Calculated properties

With PBEsol at r2SCAN's lattice, we obtain for a complex of O at an interstitial site and a Pt substitutional (O_i–Pt_Si) in diamond cubic Si (charge -1, Cs symmetry, local vibrational mode: the 2nd highest of 2, mostly of atoms other than the defect's O) an ω_harm (64-site cell, 1 k-point) of 567 cm^-1.
Calculations on the band of the symmetric In-C stretch of CH3 bonded to In (one mode per cell) at the reacting site after the step O-H* + InMe3 → O-InMe2* + CH4 on low-cristobalite SiO2(101) (single-silanol coverage: 4.9 nm⁻²) (1.6 nm² cell) with r2SCAN+rVV10 (remark: such values missed their lab check in r2SCAN+rVV10; the product may have lower forms) yield a harmonic wavenumber of 484 cm^-1 and a harmonic frequency ω of the deuterated analog (D for H) of 440 cm^-1.
With r2SCAN+rVV10, we obtain for the band of the Si-N stretch of NH2 bonded to Si (mixed with the motion of the slab's own bonds; 3 modes per cell) at the reacting site before the step N-H* + MoCl5 → N-MoCl4* + HCl on β-Si3N4(0001) surface terminated with 6.0 NH2 and 6.0 NH per nm² (1.5 nm² cell) (remark: such values missed their lab check in r2SCAN+rVV10) an intensity-weighted centroid of the harmonic frequencies of 833 cm^-1 and a harmonic frequency ω of the deuterated analog (D for H) of 790 cm^-1.
With r2SCAN+rVV10, we obtain for the band of the symmetric Al-O stretch of O bonded to two Al and Hf (mixed with the Hf-O stretch of O bonded to two Al and Hf; skeletal bend at Al bonded to six O; one mode per cell) at the reacting site after the step O-H* + Hf(OMe)4 → O-Hf(OMe)3* + MeOH on α-Al2O3(0001) (hydroxylated, bridging OH: 15.3 nm⁻²) (1.4 nm² cell) (remark: such values missed their lab check in r2SCAN+rVV10; the product may have lower forms; less sure, as it couples to atoms that were held) a harmonic wavenumber of 769 cm^-1.
With rev-vdW-DF2, we obtain for the band of the antisymmetric deformation of CH3 bonded to Si (6 modes per cell) at the reacting site after the step Ge-H* + SiMe3(NMe2) → Ge-SiMe3* + HNMe2 on 2×1-reconstructed (100) face of germanium with one hydrogen atom chemisorbed on every dimer atom (1.3 nm² cell) (remark: the product may have lower forms) an intensity-weighted centroid of the harmonic frequencies of 1399 cm^-1.
With RPBE at r2SCAN's lattice, we obtain for a complex of H at an interstitial site and a Si-on-Hf substitution (H_i–Si_Hf) in Hf1 O2 (No. 29) (charge +1, C1 symmetry, local vibrational mode: the highest of 2, mainly a stretch of O-H) (remark: rough, as the stretch pulls hard on its neighbours) a harmonic wavenumber of 3262 cm^-1.
Calculations on interstitial H next to interstitial H in rutile TiO2 (P42/mnm) (charge +2, C1 symmetry, local vibrational mode: the highest of 4, mainly a stretch of O-H) with r²SCAN (remark: the perfect host has unstable modes in r2SCAN) yield a harmonic wavenumber of 3512 cm^-1, a harmonic vibrational frequency of the doubly deuterated defect (both H → D) of 2555 cm^-1 and a harmonic wavenumber after ¹⁶O → ¹⁸O isotopic substitution of one oxygen atom 0.98 Å from the defect's hydrogen of 3501 cm^-1.